| Formula | Space group | Case | Method | Remark | Result |
|---|---|---|---|---|---|
| Al₂NbZr₃C₂ | P3m1 | biaxially strained by +2% in the (0001) plane, cell otherwise fixed | r²SCAN | - | avg. NN distance r_NN 2.465 Å; shortest bond length from C to its first coordination sphere 2.242 Å; first-shell C bond distance (max.) 2.314 Å |
| CsRbLi2GeO4 | P-1 | on the lattice of CsRbLi2SiO4 | r²SCAN | - | avg. NN distance r_NN 2.036 Å; mean distance between the germanium site and the 4 closest atoms 1.770 Å |
| Sn₃Nb₂S₁₀ | C2/m | applied [010]–[100] shear of +4.5% | r2SCAN+D3(BJ) | - | avg. NN distance r_NN 2.430 Å; shortest bond length from Nb to its first coordination sphere 2.306 Å; first-shell Nb bond distance (max.) 2.674 Å |
| hafnium ditelluride | I4̄2d | at the lattice parameters of GeTe₂ | PBEsol | - | avg. NN distance r_NN 2.697 Å; mean distance between the hafnium site and the 4 closest atoms 2.697 Å |
| PtCr | P4/mmm | -3% uniaxial deformation along [001], cell otherwise fixed | PBEsol | - | avg. NN distance r_NN 2.637 Å; shortest bond length from Pt to its first coordination sphere 2.637 Å; first-shell Pt bond distance (max.) 2.655 Å |
| CrMo₂W₂N₅ | P3m1 | +1.5% uniaxial deformation along [0001], cell otherwise fixed | r²SCAN | - | avg. NN distance r_NN 2.148 Å; shortest bond length from N to its first coordination sphere 2.073 Å; first-shell N bond distance (max.) 2.257 Å |
| BiSr₂PO₆ | Cmc2₁ | at the lattice parameters of Ca₂BiPO₆ | HSE06 | - | avg. NN distance r_NN 1.882 Å; mean distance between the strontium site and the 7 closest atoms 2.506 Å |
| AuRbF₆ | R3̄ | biaxial ε_∥ = +0.5%, (0001) plane | HSE06 | doubtful: two programs disagree under PBEsol | avg. NN distance r_NN 2.048 Å |
| Pd₃PtGe₄ | Pm | applied [100]–[010] shear of +3.38% | r²SCAN | - | avg. NN distance r_NN 2.488 Å; shortest bond length from Pt to its first coordination sphere 2.483 Å; first-shell Pt bond distance (max.) 3.010 Å |
| Cu₇W₆ | R3̄m | +3% uniaxial deformation along [11̄00], cell otherwise fixed | r²SCAN | - | avg. NN distance r_NN 2.494 Å; shortest bond length from W to its first coordination sphere 2.441 Å; first-shell W bond distance (max.) 3.109 Å |
| AlSc₂Sb | Cmcm | at the lattice parameters of Sc₂SnSb | r²SCAN | - | avg. NN distance r_NN 2.853 Å; mean distance between the aluminum site and the 9 closest atoms 2.955 Å |
| IrRb₂Cl₂Br₄ | I4/mmm | at the lattice parameters of Cs₂IrCl₂Br₄ | r²SCAN | - | avg. NN distance r_NN 2.712 Å; mean distance between the rubidium site and the 12 closest atoms 3.755 Å |
| manganese monogermanide | Pm3̄m | at the lattice parameters of MnSi | r²SCAN | - | avg. NN distance r_NN 2.396 Å; mean distance between the germanium site and the 8 closest atoms 2.396 Å |
| Sn₂TiSSe₅ | P3m1 | at the lattice parameters of HfSn₂SSe₅ | r2SCAN+rVV10 | - | avg. NN distance r_NN 2.648 Å; mean distance between the titanium site and the 6 closest atoms 2.562 Å |
| ordered Ca₃Sn₀.₅Si₀.₅O | P4/mmm | biaxially strained by +2.4% in the (110) plane, cell otherwise fixed | r²SCAN | - | avg. NN distance r_NN 2.607 Å; shortest bond length from Si to its first coordination sphere 3.354 Å; first-shell Si bond distance (max.) 3.462 Å |
| SnPb₄S₅ | R3̄m | applied [112̄0]–[11̄00] shear of +6.75% | r²SCAN | - | avg. NN distance r_NN 2.906 Å; shortest bond length from Pb to its first coordination sphere 2.924 Å; first-shell Pb bond distance (max.) 3.043 Å |
| Ga₂MgSr₂As₄ | C2/m | applied [100]–[010] shear of +4.5% | r²SCAN | - | avg. NN distance r_NN 2.632 Å; shortest bond length from Mg to its first coordination sphere 2.726 Å; first-shell Mg bond distance (max.) 3.397 Å |
| InAg₂CuBa | I4mm | +3% uniaxial deformation along [001], cell otherwise fixed | r²SCAN | - | avg. NN distance r_NN 2.854 Å; shortest bond length from Cu to its first coordination sphere 2.685 Å; first-shell Cu bond distance (max.) 2.695 Å |
| Ni2AlIn | Pmma | +3.6% shear strain between [010] and [100] | r²SCAN | - | avg. NN distance r_NN 2.461 Å; shortest bond length from Al to its first coordination sphere 2.397 Å; first-shell Al bond distance (max.) 2.944 Å |
| Sn₂NiAg₄Au | Amm2 | at the lattice parameters of AuCu₄NiSn₂ | PBEsol | - | avg. NN distance r_NN 2.645 Å; mean distance between the silver site and the 12 closest atoms 2.738 Å |
| Sn₄Mo₃ReW₄ | Amm2 | biaxially strained by +1.5% in the (100) plane, cell otherwise fixed | r²SCAN | - | avg. NN distance r_NN 2.751 Å; shortest bond length from Re to its first coordination sphere 2.660 Å; first-shell Re bond distance (max.) 3.206 Å |
| Zn₂CuMgO₄ | I4̄2m | at the lattice parameters of MgCdZn₂O₄ | PBEsol | - | avg. NN distance r_NN 2.023 Å; mean distance between the copper site and the 4 closest atoms 2.030 Å |
| Pt2Si | P-62m | +1.12% shear strain between [0001] and [1-100] | r²SCAN | - | avg. NN distance r_NN 2.412 Å; shortest bond length from Pt to its first coordination sphere 2.366 Å; first-shell Pt bond distance (max.) 2.876 Å |
| GaRu₈ | I4/mmm | at the lattice parameters of Cu₈Ga | r²SCAN | - | avg. NN distance r_NN 2.509 Å; mean distance between the ruthenium site and the 12 closest atoms 2.550 Å |
| Co₂Y₂Mg₃ | Cmmm | applied [100]–[010] shear of +2.4% | r²SCAN | - | avg. NN distance r_NN 2.719 Å; shortest bond length from Co to its first coordination sphere 2.210 Å; first-shell Co bond distance (max.) 2.233 Å |
| 4Hb-tantalum(IV) sulfide | - | +3% uniaxial deformation along [11̄00], cell otherwise fixed | r2SCAN+D3(BJ) | - | avg. NN distance r_NN 2.471 Å; shortest bond length from S to its first coordination sphere 2.466 Å; first-shell S bond distance (max.) 2.501 Å |
| Au₂ScO₄ | I4₁/a | at the lattice parameters of ScCu₂O₄ | r²SCAN | - | avg. NN distance r_NN 2.022 Å; mean distance between the gold site and the 4 closest atoms 2.012 Å |
| t-zirconium dioxide | - | applied [001]–[110] shear of +0.75% | HSE06 | - | avg. NN distance r_NN 2.072 Å; shortest bond length from Zr to its first coordination sphere 2.072 Å; first-shell Zr bond distance (max.) 2.073 Å |
| AgAl6Sn | P4/mmm | on the lattice of AgGa6Sn | r²SCAN | - | avg. NN distance r_NN 2.928 Å; mean distance between the aluminum site and the 12 closest atoms 3.000 Å |
| Pb₄SnSe₅ | R3̄m | +2.4% uniaxial deformation along [11̄00], cell otherwise fixed | r²SCAN | - | avg. NN distance r_NN 3.079 Å; shortest bond length from Sn to its first coordination sphere 3.040 Å; first-shell Sn bond distance (max.) 3.080 Å |
| CoFe₃Si₄ | R3 | biaxially strained by +3.6% in the (0001) plane, cell otherwise fixed | PBEsol | - | avg. NN distance r_NN 2.302 Å; shortest bond length from Fe to its first coordination sphere 2.315 Å; first-shell Fe bond distance (max.) 2.803 Å |
| Al₄Ni₂CoZr | P4/mmm | at the lattice parameters of TiCoNi₂Al₄ | r²SCAN | - | avg. NN distance r_NN 2.495 Å; mean distance between the zirconium site and the 12 closest atoms 2.738 Å |